{"compound": "TaScLa2O7", "space_group": "Imma, #74", "system": "tin atom occupying a scandium lattice site, 1 in 4", "method": "hybrid DFT (HSE06)", "calculated largest spacing between adjacent energy levels near the Fermi level [eV]": 4.742, "calculated E_LUMO − E_HOMO [eV]": 0.000, "net spin magnetic moment per cell [μB]": 1, "max. atomic spin moment m_s [μB]": 0.130}
{"compound": "orthorhombic CuGeO3", "space_group": "Pmma", "system": "Br substituting for O (3-fold site), 1 in 18", "method": "LC-ωPBE", "remark": "not the ground state", "calculated E_LUMO − E_HOMO [eV]": 4.721, "net spin magnetic moment per cell [μB]": 5, "max. atomic spin moment m_s [μB]": 0.775}
{"compound": "Sn2Pt4YCa (11-20) surface", "space_group": "P-6m2, #187", "system": "11.3 Å film", "method": "hybrid DFT (HSE06)", "calculated bandgap [eV]": 0.00}
{"compound": "GaAuSe2", "space_group": "P42/m, #84", "method": "hybrid DFT (HSE06)", "calculated E_g (direct) [eV]": 3.797}